Calculated properties

crystal; symmetry; functional; remark; enthalpy of formation [eV per atom]
Sr2CoPd3Ge4; P-4m2; PET-OMat-S (machine-learned potential); -; -0.58
HfVTi3S10; P3m1; r2SCAN+D3(BJ); -; -1.52
Ca2Ta3O8; #12; r2SCAN; -; -3.02
Zr2NiAu3; #99; PBEsol; -; -0.60
Ga2B2As3Sb; P3m1; PET-OMat-S (machine-learned potential); -; 0.17
Sc3HfZn4; P4/mmm; vdW-DF; -; -0.42
Ti2AlRuN4; #187; LDA; doubtful: it includes the strain energy of another functional's geometry; -1.07
BaSrGa2; C2; LDA; doubtful: it includes the strain energy of another functional's geometry; -0.40
Mn8N; #225; vdW-DF-cx; doubtful; -0.20
TiRh3B; #221; PBEsol; -; -0.53
Re3Se2Te4; #156; SCAN; doubtful: it includes the strain energy of another functional's geometry; 0.16
Cs3TaSe3Te; Cmc21; PET-OMat-S (machine-learned potential); -; -1.10
Y2STeH2; #164; PBEsol; -; -1.42
Ga4BP5; #119; SCAN+rVV10; -; -0.32
Y2Ga2Si2N; #139; PET-MAD-S 1.6 (machine-learned potential); -; -0.56
GaB2NAs2; #156; RPA@r2SCAN; -; -0.28